DFT (r2SCAN) gives K2Zr(BO3)2 in R-3m (at 300 K) a frequency ω at which the normalized cumulative κL of 100 nm grains reaches 50% of 88 1/cm and a frequency ω at which the normalized cumulative κL of 100 nm grains reaches 90% of 242 1/cm.
r2SCAN+rVV10 and r2SCAN gives CuAu-ordered CuAlSe2 a Raman shift of the strongest line of 205 1/cm, a percentage of the total Raman spectral area in the strongest line of 88, a Raman efficiency (strongest line) of 2800 ×10⁻⁹ per cm per sr, a summed Raman efficiency ΣS_i (all peaks) of 3200 ×10⁻⁹ per cm per sr and an average electronic dielectric constant of 6.11. As measured, CuAlSe2 (chalcopyrite, I-42d) has an electronic permittivity of 6.3 (from refractive index squared).